pristine Cu(100), ordered monolayer of the carboxylic acid C5H10O2 (R-COOH → RCOO* + ½ H2, R = butyl), 4.51 molecules/nm², 2 per cell
functional: optB88-vdW on rev-vdW-DF2 geometries
remark: not checked against measurements; noisy by about 0.05 eV
bare-surface work function Φ0: 4.83 eV

pristine Mo(110), ordered monolayer of the carboxylic acid C9H18O2 (R-COOH → RCOO* + ½ H2, R = octyl), 4.09 molecules/nm², 2 per cell
functional: BEEF-vdW on rev-vdW-DF2 geometries
remark: not checked against measurements
bare-surface work function Φ0: 4.79 eV